NH3-promoted aqueous-phase hydrolysis of the Ta-O linkage in the TaO(OH)2-OTaO(OH)2 cluster representing Ta2O5, 3 further explicit waters, etchant at 1 mol/L, hydrolysis by ωB97M-V/C-PCM//B3LYP-D4 (remark: this method missed its lab check; in ωB97M-V/SMD it lies below a neighboring minimum, so is no barrier from that side; includes the metal's uptake of water; the metal may hold too few waters; forms with a further bridge, which can be much lower, were left out) => Gibbs energy of the activated complex for tantalum–oxygen bond rupture minus that of the isolated reactants at 25 °C -40.5 kJ/mol
aqueous cleavage of the Sn-O bond of Sn(CH3)(OH)2-OSn(OH)2CH3 (a cluster model of a tin-oxo resist) by acid hydrolysis with H3O⁺, 3 further explicit waters, etchant at 1 mol/L, hydrolysis by PBE0-D3(BJ)/SMD//B3LYP-D4 (remark: this method missed its lab check; no saddle was found, so a constrained structure stands in for it; includes the metal's uptake of water; the metal may hold too few waters; forms with a further bridge, which can be much lower, were left out) => Gibbs energy of the activated complex for tin–oxygen bond rupture minus that of the isolated reactants at 25 °C -13.1 kJ/mol